First-principles data

amorphous Si55Mg40Ba5 oxynitride with 42% N / r²SCAN (remark: a learned potential made the glass) / static dielectric constant ε_0: 9.57
a-GeAsSeS (atomic ratio Ge:As:Se:S = 36:15:44:5) / r²SCAN+rVV10 (remark: a learned potential made the glass) / mass density ρ_m: 4.475 g/cm^3 / modulus of elasticity in tension: 25.8 GPa / average coordination number: 2.86 / avg. bond length: 2.424 angstrom / formation energy relative to the pure elements: -0.119 eV atom⁻¹
a-GeSbTe (atomic ratio Ge:Sb:Te = 15:47:38) / r²SCAN with HSE06's shift (remark: a learned potential made the glass) / index of refraction at 1550 nm: 5.584
a-In₁₉.₇Si₉.₈Sn₄.₅Zn₃.₈O₆₂.₁ / r²SCAN (remark: a learned potential made the glass) / static dielectric constant ε_0: 11.8
amorphous La40Sr35Zr17Hf8 oxide / r²SCAN with HSE06's shift (remark: a learned potential made the glass) / calculated Tauc optical gap: 4.92 eV / index of refraction at 633 nm: 1.989
a-GeTeSe (atomic ratio Ge:Te:Se = 27:14:59) / r²SCAN with HSE06's shift (remark: a learned potential made the glass) / index of refraction at 1550 nm: 2.686
amorphous Zr36Hf26Al23Y15 oxide / r²SCAN with HSE06's shift (remark: a learned potential made the glass) / calculated Tauc optical gap: 5.44 eV / index of refraction at 633 nm: 2.002
a-GeSiTeSe (atomic ratio Ge:Si:Te:Se = 29:13:42:16) / r²SCAN with HSE06's shift (remark: a learned potential made the glass) / index of refraction at 1550 nm: 3.715
a-Hf₂₈.₂La₆.₂O₆₅.₆ / r²SCAN (remark: a learned potential made the glass) / static dielectric constant ε_0: 21.5
a-GeTeSe (atomic ratio Ge:Te:Se = 27:17.5:55.5) / r²SCAN+D3 (remark: a learned potential made the glass) / calculated energy gap excluding band tails: 1.44 eV
amorphous Sn56Ga30Zn9In5 oxide / r²SCAN (remark: a learned potential made the glass) / static dielectric constant ε_0: 14.4
a-Zn₂₆.₂Ga₁₉O₅₄.₈ / r²SCAN+rVV10 (remark: a learned potential made the glass) / mass density ρ_m: 5.330 g/cm^3 / modulus of elasticity in tension: 91.9 GPa / average coordination number of the cations: 4.32 / avg. bond length: 1.943 angstrom / formation energy relative to the pure elements: -1.76 eV atom⁻¹
a-Sn₂₃Si₆.₇Hf₃.₇O₆₆.₇ / r²SCAN with HSE06's shift (remark: a learned potential made the glass) / calculated Tauc optical gap: 3.03 eV / index of refraction at 633 nm: 1.931
a-Al₂₂.₅Ti₉.₂Y₆.₅O₆₁.₈ / r²SCAN (remark: a learned potential made the glass) / static dielectric constant ε_0: 13.4
a-Hf₁₃.₁Al₁₀.₇Ta₉.₇O₆₆.₅ / r²SCAN with HSE06's shift (remark: a learned potential made the glass) / calculated Tauc optical gap: 5.03 eV / index of refraction at 633 nm: 2.015
amorphous Al53B35Ti12 oxide / r²SCAN (remark: a learned potential made the glass) / static dielectric constant ε_0: 8.00